Calculated properties

rev-vdW-DF2 run on the reaction cyclo[C(CHCH2)CHCHCHCH]* → cyclo[C(CHCH2)CCHCHCH]* + H* on Si-terminated IrSi(011) (axes b < a < c) finished: r(C···H) of the scissile bond in the transition structure = 1.64 Å, ν_imag of the transition state (magnitude, slab frozen) = 848 cm^-1, net QTAIM charge on the adsorbate in the transition state = -1.14 e, ΔZPE‡ (forward) = -0.15 eV
rev-vdW-DF2 run on loss of one H atom from adsorbed CHCHCHC(CH)CHC to the Rh(111) surface, leaving CCHCHC(CH)CHC* and H* finished: r(C···H) of the scissile bond in the transition structure = 1.59 Å, ν_imag of the transition state (magnitude, slab frozen) = 802 cm^-1, net QTAIM charge on the adsorbate in the transition state = -0.79 e, ΔZPE‡ (forward) = -0.14 eV
rev-vdW-DF2 run on elementary step cyclo[CH2CH2CH2CH2CH2]* → cyclo[CH2CH2CH2CH2CH]* + H* on the Mo(111) surface finished: r(C···H) of the scissile bond in the transition structure = 1.50 Å, ν_imag of the transition state (magnitude, slab frozen) = 779 cm^-1, net QTAIM charge on the adsorbate in the transition state = -0.35 e, ΔZPE‡ (forward) = -0.15 eV
rev-vdW-DF2 run on loss of one H atom from adsorbed CH3C(CH2)CH3 to the Cu(111) surface, leaving CH3C(CH)CH3* and H* finished: r(C···H) of the scissile bond in the transition structure = 1.70 Å, ν_imag of the transition state (magnitude, slab frozen) = 1050 cm^-1, net QTAIM charge on the adsorbate in the transition state = -0.28 e, ΔZPE‡ (forward) = -0.20 eV
rev-vdW-DF2 run on reaction Ru(EtCp)(dmpd)* → Ru(CH3C(CH)CHC(CH2)CH3)(EtCp)* + H* on Ru(0001) precovered with 10.1 H per nm², 1.59 nm² cell, dmpd: 2,4-dimethylpentadienyl (remark: the search may have missed a lower arrangement of the layer) finished: r(C···H) of the scissile bond in the transition structure = 1.43 Å, ν_imag of the transition state (magnitude, slab frozen) = 517 cm^-1, net QTAIM charge on the adsorbate in the transition state = -0.16 e, ΔZPE‡ (forward) = -0.27 eV
rev-vdW-DF2 run on reaction Mo(N(CH3)2)2* → Mo(CH3NCH2)(N(CH3)2)* + H* on Mo/N-terminated β-Mo2N(001) (remark: the barrier may be too low, as DFT didn't follow the whole path) finished: r(C···H) of the scissile bond in the transition structure = 1.52 Å, ν_imag of the transition state (magnitude, slab frozen) = 995 cm^-1, net QTAIM charge on the adsorbate in the transition state = -0.44 e, ΔZPE‡ (forward) = -0.16 eV
rev-vdW-DF2 run on the reaction Ni(dmap)2* → Ni(CH3N(CH3)CHCH(CH3)O)(dmap)* + H* on Ni/Si-terminated NiSi(111) precovered with 2.6 Si per nm², 1.54 nm² cell, dmap: 1-dimethylamino-2-propoxide finished: r(C···H) of the scissile bond in the transition structure = 1.83 Å, ν_imag of the transition state (magnitude, slab frozen) = 402 cm^-1, net QTAIM charge on the adsorbate in the transition state = -0.51 e, ΔZPE‡ (forward) = -0.23 eV
rev-vdW-DF2 run on reaction cyclo[CH2CH2CH2CH2CH2CH2]* → cyclo[CH2CH2CH2CH2CH2CH]* + H* on Si-terminated TiSi(210) (axes b < c < a) finished: r(C···H) of the scissile bond in the transition structure = 1.81 Å, ν_imag of the transition state (magnitude, slab frozen) = 830 cm^-1, net QTAIM charge on the adsorbate in the transition state = -0.55 e, ΔZPE‡ (forward) = -0.21 eV
rev-vdW-DF2 run on loss of one H atom from adsorbed CH2CO to the Co(0001) surface, leaving CHCO* and H* finished: r(C···H) of the scissile bond in the transition structure = 1.39 Å, ν_imag of the transition state (magnitude, slab frozen) = 570 cm^-1, net QTAIM charge on the adsorbate in the transition state = -0.87 e, ΔZPE‡ (forward) = -0.15 eV
rev-vdW-DF2 run on reaction Ru(acac)3* → Ru(CH3C(O)CC(CH3)O)(acac)2* + H* on Ru/Si-terminated CsCl-type RuSi(110), acac: acetylacetonate (remark: the barrier may be too low, as DFT didn't follow the whole path) finished: r(C···H) of the scissile bond in the transition structure = 1.57 Å, ν_imag of the transition state (magnitude, slab frozen) = 607 cm^-1, net QTAIM charge on the adsorbate in the transition state = -0.91 e, ΔZPE‡ (forward) = -0.17 eV
rev-vdW-DF2 run on the reaction CH2CH* → C2H2* + H* on N/Ti-terminated TiN(100) finished: r(C···H) of the scissile bond in the transition structure = 1.53 Å, ν_imag of the transition state (magnitude, slab frozen) = 783 cm^-1, net QTAIM charge on the adsorbate in the transition state = -0.57 e, ΔZPE‡ (forward) = -0.14 eV
rev-vdW-DF2 run on loss of one H atom from adsorbed CH3NC(CH3)NCH to the Ni(111) surface, leaving CH3NC(CH3)NC* and H* finished: r(C···H) of the scissile bond in the transition structure = 1.45 Å, ν_imag of the transition state (magnitude, slab frozen) = 447 cm^-1, net QTAIM charge on the adsorbate in the transition state = -0.50 e, ΔZPE‡ (forward) = -0.15 eV
rev-vdW-DF2 run on CCHCHCHC(ads) → CCHCHCC(ads) + H(ads) on Al3Sc(111) with mixed Al/Sc termination (remark: a much lower path may exist) finished: r(C···H) of the scissile bond in the transition structure = 1.49 Å, ν_imag of the transition state (magnitude, slab frozen) = 719 cm^-1, net QTAIM charge on the adsorbate in the transition state = -3.66 e, ΔZPE‡ (forward) = -0.18 eV
rev-vdW-DF2 run on the reaction Cu(hfac)2* → Cu(CF3C(O)CC(CF3)O)(hfac)* + H* on Al-terminated θ-CuAl2(001) precovered with 21.9 Cu per nm², 1.83 nm² cell, hfac: hexafluoroacetylacetonate (remark: the surface itself rearranges; counts from the reactant's rearranged layer; the layer is metastable) finished: r(C···H) of the scissile bond in the transition structure = 1.50 Å, ν_imag of the transition state (magnitude, slab frozen) = 1051 cm^-1, ΔZPE‡ (forward) = -0.20 eV
rev-vdW-DF2 run on cyclo[CH2CH2CHCHCH]* dissociation to CpH* and H* over Co/Si-terminated CoSi2(110) (remark: the barrier may be too low, as DFT didn't follow the whole path) finished: r(C···H) of the scissile bond in the transition structure = 1.58 Å, ν_imag of the transition state (magnitude, slab frozen) = 672 cm^-1, net QTAIM charge on the adsorbate in the transition state = -1.28 e, ΔZPE‡ (forward) = -0.16 eV
rev-vdW-DF2 run on CH3NC(CH3)NCH(ads) → CH3NC(CH3)NC(ads) + H(ads) on CoSi(100) with mixed Co/Si termination (remark: the saddle has no imaginary mode on a rigid slab; a much lower path may exist) finished: r(C···H) of the scissile bond in the transition structure = 1.33 Å, net QTAIM charge on the adsorbate in the transition state = -0.88 e, ΔZPE‡ (forward) = -0.11 eV